First-principles data

the reaction COOH* → CO* + OH* on Mo(110) by harmonic transition-state theory on RPBE//rev-vdW-DF2 → log10(k_1/s⁻¹), forward step, T = 200 °C 9.2, log10(k_1/s⁻¹), forward step, T = 300 °C 9.8, log10(k_1/s⁻¹), forward step, T = 400 °C 10.3, log10 of the reverse rate coefficient in s⁻¹ per surface site at 300 °C, for unit coverages of the reacting species -1.2
reaction Rh(C2H4)(Cp)* → Rh(C2H4)* + (Cp)* on Rh(211) by harmonic transition-state theory on r2SCAN+rVV10//rev-vdW-DF2 (remark: the same calculation in rev-vdW-DF2 missed its lab check on barriers; no saddle, as the path falls straight to the products; the slab's lower magnetic state isn't used) → log10(k_1/s⁻¹), forward step, T = 200 °C 12.5, log10(k_1/s⁻¹), forward step, T = 300 °C 12.5, log10(k_1/s⁻¹), forward step, T = 400 °C 12.6, log10 of the reverse rate coefficient in s⁻¹ per surface site at 300 °C, for unit coverages of the reacting species 6.2
BBB(ads) → B2(ads) + B(ads) on the Ru(10-15) surface by harmonic transition-state theory on r2SCAN+rVV10//rev-vdW-DF2 (remark: the same calculation in rev-vdW-DF2 missed its lab check on barriers) → log10(k_1/s⁻¹), forward step, T = 200 °C 6.4, log10(k_1/s⁻¹), forward step, T = 300 °C 7.5, log10(k_1/s⁻¹), forward step, T = 400 °C 8.3, log10 of the reverse rate coefficient in s⁻¹ per surface site at 300 °C, for unit coverages of the reacting species 7.5